Simulation summary

LaPtBN (space group P4/nmm), (100) surface, 5.7 Å film
functional: r2SCAN+SOC
remark: doubtful
density of states within about 0.2 eV of the Fermi level: 0.392 states/eV per atom

Zr3Y4O12 (space group P-1), Ta incorporated on the Zr sublattice (site 2 of 2), sublattice concentration 1/6
functional: BEEF-vdW
calculated widest gap near the Fermi level: 3.757 eV
calculated gap between filled and empty levels: 0.313 eV

Al6Fe (space group Cmcm), Ta incorporated on the Al sublattice (site 2 of 3), sublattice concentration 1/24
functional: AM05
remark: doubtful: it includes the strain energy of another functional's geometry
substitution energy: 0.03 eV

MnP-type platinum silicide, In incorporated on the Pt sublattice, sublattice concentration 1/16
functional: DFT (r2SCAN)
lattice constant a: 5.674 Å
lattice constant b: 3.644 Å
lattice constant c: 5.966 Å
mean distance from the doped site to its 10 nearest neighbours: 2.783 Å
change in volume per atom: 2.296 %